Simulation summary

gaseous Pt(PF3)3, name: tris(trifluorophosphine)platinum by binary-encounter-Bethe (BEB) theory on G0W0 levels//ωB97X-D3(BJ) (remark: not checked against measurements) => rate coefficient for ionization by electron impact (Maxwell–Boltzmann distribution, k_BT_e = 2 eV) 4.3e-16 m³/s, rate coefficient for ionization by electron impact (Maxwell–Boltzmann distribution, k_BT_e = 3 eV) 3.4e-15 m³/s, rate coefficient for ionization by electron impact (Maxwell–Boltzmann distribution, k_BT_e = 5 eV) 2.2e-14 m³/s, rate coefficient for ionization by electron impact (Maxwell–Boltzmann distribution, k_BT_e = 10 eV) 1.3e-13 m³/s
cassiterite (SnO2), complex of aluminum at the tin position and zinc at the tin position, charge -2, spin 1/2, about Cs symmetry, nucleus: Zn with 5 O at 2.04 to 2.10 Å, part of the defect, 2.35 Å from the atom with the most spin by DD-PBE0 on HSE06 geometries => ⁶⁷Zn electric quadrupole coupling e²qQ/h 12.3 MHz, atomic spin population (Voronoi partitioning) -0.003 electrons
SiH3SiH2SiH2 on Co/Si-terminated CoSi(100) with 3.2 Me-amd nm⁻² preadsorbed, 1.56 nm² cell, Me-amd: N,N'-dimethylacetamidinate by rev-vdW-DF2 (remark: this method missed its lab check on clean surfaces; an adsorbate has partly split; an adsorbed state may be short-lived; the layer has a lower arrangement that the search missed; the clean surface was searched harder than the layer; the clean surface's cell may differ in width) => adsorption energy penalty vs. the clean surface (positive = weaker binding) 2.73 eV
α-quartz SiO2 (P3221), Tc on Si's site, charge -1, spin 2, about C2 symmetry, nucleus: O with 2 Si at 1.60 to 1.61 Å, 3.98 Å from the atom with the most spin, mean of 2 alike by HSE06 hybrid DFT => ¹⁷O isotropic hyperfine coupling constant -0.72 MHz, ¹⁷O dipolar hyperfine coupling T (A∥ = a_iso + 2T) -0.23 MHz, quadrupolar coupling constant χ of oxygen-17 -5.29 MHz, EFG asymmetry parameter η 0.32, atomic spin population (Voronoi partitioning) 0.003 electrons, p-orbital spin population in the atom's PAW sphere 0.002 electrons
Si0.5Ge0.5(100) surface with OH bound to the Si atom and H to the Ge atom of each dimer, on alternating sides of the row, I atom (in H2ISi; bonded to Si; accepting an H bond from O) of reacted SiH2I2 (split into H2ISi (on Ge) and I (on Si)), 0.82 nm⁻² coverage by r2SCAN+rVV10 (remark: one random arrangement of the alloy; other products may be lower) => bond distance R(I–Si) 2.48 Å, hydrogen-bond distance to the H of the donor O–H group 2.67 Å, height along the surface normal, measured from the adsorbate-free slab's topmost heavy atom 2.0 Å
amorphous In-Zn-O with In:Zn = 2:1, O atom (of those within 4 Å) whose 1s level changes most at interstitial H (charge -1) by HSE06 ΔSCF on r2SCAN geometries (remark: not checked against measurements; a learned potential made the glass; without the cell's charged background, about 0.2 eV higher per unit of positive charge; some sites may ionize in a larger cell; some sites aren't minima in HSE06; some sites include a lasting rearrangement of the glass; most sites probably have a lower form) => site-averaged oxygen 1s core-electron binding energy shift (ΔCEBE) for the 10 sites bonded to 3 indium and 1 zinc atoms, relative to the oxygen mean in the defect-free film -0.28 eV, mean O 1s core-level binding-energy shift over the 4 sites bonded to 4 In (relative to the O mean in the defect-free film) -0.11 eV, site-averaged oxygen 1s core-electron binding energy shift (ΔCEBE) for the 3 sites bonded to 1 indium and 2 zinc atoms, relative to the oxygen mean in the defect-free film -0.42 eV
pristine Ir(111), ordered monolayer of the alcohol C18H38O (R-OH → RO* + ½ H2, R = octadecyl), coverage 5.24 molecules nm⁻², 1 per surface cell by BEEF-vdW on rev-vdW-DF2 geometries (remark: not checked against measurements; a thicker slab probably binds a little more strongly) => energy change per molecule on reaction of the gas with the uncoated surface (negative if energy is released) -1.14 eV
4H-SiC (P63mc), As on Si's site next to Be on Si's site, 4H polytype, charge -1, on the Si site with 4 C at 1.89 to 1.90 Å, atom: As with 4 C at 1.88 to 1.95 Å, part of the defect by r2SCAN meta-GGA => ground-state q_Bader(As) 1.30 e